Computed values

Calculations on S substituting for B (site 4 of 4) in TiNb3B4 (Pmm2) (1 in 16) with r²SCAN yield a substitution energy E_sub of 0.56 eV. With GGA-PBEsol, we obtain for Sr3Cu2O5 (Immm) a bulk modulus K of 113 GPa. Calculations on nitrogen-site sulfur (S_N) (next to 6 Ti) in Ti2V2AlN3 (P6_3/mmc) (x_S = 16.7%) with BLYP yield a N(E) within ~0.4 eV of EF of 0.616 states/eV per atom. Calculations on antimony-site silicon (Si_Sb) (site 2 of 2) in La4Sb3Bi (I4/mmm) (site fraction 1/12) with vdW-DF3-opt1 (remark: doubtful: it includes the strain energy of another functional's geometry) yield a substitution energy E_sub of 2.04 eV. With PET-OMat-S (machine-learned potential), we obtain for BeZn4S3Te2 (R3m) a wavenumber of the lowest-lying optical phonon at the Brillouin zone centre (negative if imaginary) of 32.46 cm⁻¹. Calculations on a neutral missing lanthanum atom (V_La) (next to 2 Au and 5 Pt) in La4Pt3Au (Pmm2) (32-atom supercell, referenced to the pure elements) with r²SCAN (remark: doubtful) yield a formation energy of 3.20 eV. With HSE, we obtain for the (001) facet of YWN2 (Pnma) (15.6-Å-thick slab) (remark: doubtful) a vacuum work function of 4.26 eV. Calculations on gallium-site aluminum (Al_Ga) (site 1 of 3) in Y2AuZn3Ga4 (C222) (site fraction 1/12) with r²SCAN yield a substitution energy E_sub of 0.04 eV.